Calculated properties

At the PET-OMAD-S (machine-learned potential) level, the (010) surface of AuAsTe [Cm] (8.0 Å film) shows a surface energy of 0.74 J/m².

At the r²SCAN level, a neutral As interstitial in In6P3As2Sb [Pm] (24-atom cell, from the pure elements) shows a formation energy of 2.28 eV.

At the PET-OMat-S (machine-learned potential) level, the tungsten molybdenum vanadium oxide W2MoVO8 [Cmmm, #65] (remark: doubtful: it relaxed to a cell whose proportions differ from the given one's by over 8%) shows a shear modulus (Hill average) of 84.15 GPa, a Young's modulus (Hill average) of 222.4 GPa, a Poisson's ratio (Hill average) of 0.322, a longitudinal speed of sound in a polycrystal of 6.550 km/s, a transverse speed of sound in a polycrystal of 3.359 km/s and an elastic Debye temperature of 490.3 K.

According to TASK, a free-standing 2D crystal of tantalum iron telluride TaFeTe2 [P3m1, #156] (2 layers thick) has a net magnetic moment of 0.25 μB per atom.

According to vdW-DF, Au7CdAg2 intermetallic [C2/m, #12] has a density of states within about 0.4 eV of the Fermi level of 0.258 states/eV per atom.

According to PET-OMat-S (machine-learned potential), the yttrium tungsten sulfide Y5W2S12 [C2/m, #12] has an elastic Debye temperature of 289.9 K.

At the HSE12s level, a Co substitutional on Si (Co_Si) (site 7 of 7) in Sn8Si7C [P1, #1] (site fraction 1/14) shows a density of states within about 0.4 eV of the Fermi level of 0.131 states/eV per atom.

According to GGA-PBEsol, a (110)-oriented surface of VPdAu intermetallic [I4mm, #107] (d_slab = 3.9 Å) has a mean distance to the nearest neighbour of 2.553 Å, a distance between the film's outermost nuclei of 2.059 Å and a shortest distance between two atoms of 2.492 Å.

At the AM05 level, Mo3Ge2Si4 [I4/mmm, #139] (remark: doubtful: it includes the strain energy of another functional's geometry) shows a formation energy of -0.51 eV per atom.

According to PET-OMat-S (machine-learned potential), FeCo5 [P-3m1] has a volume of 11.1 Å³ per atom.

At the r²SCAN level, a (11-20)-oriented surface of manganese zinc carbide Mn2ZnC [R3m, #160] (d_slab = 7.0 Å) (remark: doubtful) shows a work function of 4.07 eV.

According to r²SCAN+rVV10, a Cu substitutional on Ru (Cu_Ru) in magnesium ruthenium boride MgRu2B2 [P4/mbm, #127] (site fraction 1/12) has a density of states within about 0.4 eV of the Fermi level of 0.303 states/eV per atom.

According to vdW-DF-C09, the (11-20) surface of LaYP2 [R-3m] (10.2 Å film) has a density of states within about 0.2 eV of the Fermi level of 0.332 states/eV per atom.

At the r²SCAN level, a neutral Y vacancy (V_Y) in YAgAl intermetallic [P31m, #157] (supercell of 54 atoms) shows a mean outward shift of the defect site's first shell of neighbours of -0.050 Å and a largest shift of a host atom of 0.321 Å.

At the mBEEF level, Nb4Co3Rh intermetallic [Fmm2, #42] shows a density of states within about 0.4 eV of the Fermi level of 0.993 states/eV per atom.

At the HSE06 level, a (10-10)-oriented surface of Mo2C (molybdenum hemicarbide) [P-31m, #162] (d_slab = 18.0 Å) shows a density of states within about 0.2 eV of the Fermi level of 0.550 states/eV per atom.

According to GGA-PBEsol, a Pb substitutional on Ti (Pb_Ti) in gamma′-TiCo3 (site fraction 1/8) has a density of states within about 0.4 eV of the Fermi level of 1.256 states/eV per atom, a spin polarisation near the Fermi level of -49.50 % and a largest spin moment on one atom of 1.051 μB.

According to HSE06, Zr6C5O [C2/m, #12] (remark: doubtful: it includes the strain energy of another functional's geometry) has a formation energy of -1.37 eV per atom.

According to HSE06, a (010)-oriented surface of MgZrNi2 intermetallic [Amm2, #38] (d_slab = 6.7 Å) has a density of states within about 0.2 eV of the Fermi level of 0.717 states/eV per atom.

At the PET-OMat-S+D3(BJ) (machine-learned potential) level, Th2S2SeH2 [R-3m, #166] shows a lowest optical phonon at the zone centre (negative if imaginary) of 50.36 cm⁻¹.

At the GGA-PBEsol level, Be3ZnTe3S [R3m, #160] shows an elastic Debye temperature of 332.3 K.

At the rVV10 level, a neutral O vacancy (V_O) (1-fold site) in NiRe2O8 (nickel(II) perrhenate) [P-3m1, #164] (supercell of 33 atoms) shows a calculated widest gap near the Fermi level of 0.972 eV and a calculated gap between filled and empty levels of 0.972 eV.

According to r²SCAN+rVV10, Sc4GeS2 [P2_1/m, #11] has a density of states within about 0.4 eV of the Fermi level of 0.587 states/eV per atom.

At the HSE06 level, the (11-20) surface of SrLaPt2As2 [P-3m1] (6.4 Å film) (remark: doubtful: it includes the strain energy of another functional's geometry) shows a surface energy of 1.16 J/m².

According to RS-DDH, a Si substitutional on Ge (Si_Ge) in Zr2TiGeO8 [P2, #3] (site fraction 1/4) has a calculated widest gap near the Fermi level of 5.055 eV and a calculated gap between filled and empty levels of 5.055 eV.

At the r²SCAN level, a (100)-oriented surface of lutetium manganese germanide LuMn2Ge2 [I4/mmm, #139] (d_slab = 5.8 Å) shows a net magnetic moment of 1.44 μB per atom.

According to r²SCAN+D3(BJ), Ca2HFBrCl [I2_12_12_1, #24] has a shear modulus (Hill average) of 21.50 GPa, a Young's modulus (Hill average) of 52.63 GPa and an energy of mixing from Ca2HFBr2 and Ca2HFCl2 in the P-4m2 structure of 10.33 meV/atom.

At the rSCAN level, a neutral Li interstitial defect (Li_i) in BaOsTeO6 [P312, #149] (supercell of 27 atoms) shows a net spin moment of the cell of 5 μB and a largest spin moment on one atom of 1.374 μB.

At the HSE06 level, an In substitutional on Pd (In_Pd) (next to 4 Ag and 8 Pd) in Pd4Ag intermetallic [C2/m, #12] (site fraction 1/28) (remark: doubtful: it includes the strain energy of another functional's geometry) shows a substitution energy of -2.36 eV.

At the HSE06 level, a (100)-oriented surface of manganese chromium tantalum oxide MnCr2TaO8 [Cmmm, #65] (d_slab = 9.5 Å) (remark: not the ground state) shows a largest spin moment on one atom of 3.521 μB.

According to HSE06, a P substitutional on C (P_C) in YbNi2B2C (ytterbium nickel borocarbide) [I4/mmm, #139] (site fraction 1/5) has a density of states within about 0.4 eV of the Fermi level of 0.248 states/eV per atom.

According to HSE06, Bi substituting for Pb (site 2 of 3) in PbCdS2 [Cm] (8.33% Bi) has a calculated widest gap near the Fermi level of 1.694 eV and a calculated gap between filled and empty levels of 0.000 eV.